Simulation summary

With r2SCAN, we obtain for MoMnB3 (Cmcm) a net magnetic moment μ of 0.00 μB/atom.
Calculations on Ca3Ni7C2 (R-3m) with PBEsol+DMFT at 600 K with a fixed double counting, paramagnetic yield a paramagnetic DMFT band gap of 0.0 eV, a DFT+DMFT mass enhancement factor of 1.26, an electronic specific heat coefficient γ per formula unit from dynamical mean-field theory of 9.3 mJ/(mol K²), a maximum instantaneous local moment along a single axis (DMFT) of 1.00 μB and a maximum single-axis long-lived local moment of the paramagnetic phase from DMFT of 0.05 μB.
Calculations on Ti3O4 (I4/mmm) with r2SCAN+DMFT at 600 K with a fixed double counting yield a percentage of magnetic-ion-derived states at the poorer edge of the DMFT gap E_g, reported as 0 if E_g is zero or set by a wide band of 0.00 %.
With r2SCAN, we obtain for the (010) surface of Ti3MoGa2 (Cmmm) a surface formation energy of 1.72 J m⁻².
With r2SCAN, we obtain for the (001) face of Sr2O(CN2) (Pnma) a surface formation energy of 0.67 J m⁻².
With HSE06, we obtain for ZrPd15In4 (P4/mmm) a calculated band gap of 0.00 eV.
With r2SCAN, we obtain for Nd6UO12 (R-3) a volume per atom of 15.8 Å^3/atom.
With the RPA on formation and cohesion (on r2SCAN's orbitals), we obtain for tetragonal calcium titanate (I4/mcm) a RPA cohesive energy of 6.06 eV atom⁻¹.